First-principles data

Q: What does r2SCAN with HSE06's shift give for amorphous Y51Zr29Lu12Ti8 oxide (remark: a learned potential made the glass)?
A: The calculated optical band gap (Tauc) is 4.66 eV and the refractive index at a wavelength of 633 nm is 2.063.

Q: What does r2SCAN with HSE06's shift give for amorphous Al56Mg35B9 oxynitride with 8% N (remark: a learned potential made the glass)?
A: The calculated optical band gap (Tauc) is 4.84 eV and the refractive index at a wavelength of 633 nm is 1.681.

Task: estimate the r2SCAN with HSE06's shift result for amorphous Hf0.62Si0.25Zr0.13O0.858N0.761 (remark: a learned potential made the glass).
Answer: calculated optical band gap (Tauc) 3.48 eV and refractive index at a wavelength of 633 nm 2.302

Task: estimate the r2SCAN with HSE06's shift result for amorphous 36.4Al2O3–45HfO2–18.6La2O3 (mol%) (remark: a learned potential made the glass).
Answer: calculated optical band gap (Tauc) 5.77 eV and refractive index at a wavelength of 633 nm 1.909

Task: estimate the r2SCAN with HSE06's shift result for amorphous Ge40S33Te27 (remark: a learned potential made the glass; this method failed a lab check: Tauc gap, between like materials).
Answer: calculated optical band gap (Tauc) 0.889 eV

Task: estimate the r2SCAN with HSE06's shift result for amorphous 25Ta2O5–45ZrO2–30HfO2 (mol%) (remark: a learned potential made the glass).
Answer: calculated optical band gap (Tauc) 4.87 eV and refractive index at a wavelength of 633 nm 2.118

Q: What does r2SCAN with HSE06's shift give for amorphous 76SnO2–13ZnO–11GeO2 (mol%) (remark: a learned potential made the glass)?
A: The calculated optical band gap (Tauc) is 2.30 eV and the refractive index at a wavelength of 633 nm is 2.052.

Q: What does r2SCAN with HSE06's shift give for amorphous Si0.66Mg0.19Zr0.15O1.503N0.205 (remark: a learned potential made the glass)?
A: The calculated optical band gap (Tauc) is 4.67 eV and the refractive index at a wavelength of 633 nm is 1.703.

Q: What does r2SCAN with HSE06's shift give for amorphous Ge34Te49Se17 (remark: a learned potential made the glass; this method failed a lab check: Tauc gap, between like materials)?
A: The calculated optical band gap (Tauc) is 0.660 eV.

Q: What does r2SCAN with HSE06's shift give for amorphous Si0.69Ca0.31O0.935N0.503 (remark: a learned potential made the glass)?
A: The calculated optical band gap (Tauc) is 5.57 eV and the refractive index at a wavelength of 633 nm is 1.751.

Task: estimate the r2SCAN with HSE06's shift result for amorphous 71.8ZrO2–28.2Al2O3 (mol%) (remark: a learned potential made the glass).
Answer: calculated optical band gap (Tauc) 5.30 eV and refractive index at a wavelength of 633 nm 1.997

Q: What does r2SCAN with HSE06's shift give for amorphous 62SnO2–26SiO2–12ZnO (mol%) (remark: a learned potential made the glass)?
A: The calculated optical band gap (Tauc) is 2.78 eV and the refractive index at a wavelength of 633 nm is 1.905.